Computed values

At the r²SCAN level, P on N's site next to P on N's site in wurtzite GaN (P63mc) (charge 0, Cs symmetry, atom: the defect's P, with 4 Ga as neighbours) shows a single-atom (Einstein) wavenumber (stiffest axis, with all other atoms held) of 452 cm-1, a single-atom (Einstein) wavenumber (middle axis, with all other atoms held) of 441 cm-1 and a single-atom (Einstein) wavenumber (softest axis, with all other atoms held) of 430 cm-1.